Calculated properties

## Mg₂ZnO₃ in #164
r²SCAN results
calculated E_gap: 2.83 eV

## Cs2ZnSeSO6 in R-3m, R-3m order with 100% unlike pairs
GGA-PBEsol results
calculated E_gap: 3.67 eV

## Co₃Ir in #123
LDA results
calculated E_gap: 0.00 eV

## Na₃TlF₆ in #225
GW (G0W0@PBEsol) results
calculated E_gap: 6.87 eV

## CoPd₂Si₆ in #71
LDA (VWN) results
calculated E_gap: 0.00 eV

## W₃S₅Te, 2D sheet
GGA-PBEsol results
calculated E_gap: 1.66 eV

## LaTaP₂Br₂ in #166
rev-vdW-DF2 results
remark: doubtful: it relaxed to a cell whose proportions differ from the given one's by over 8%
calculated E_gap: 0.00 eV

## In2B2N3P in Pmm2
LDA results
calculated E_gap: 0.00 eV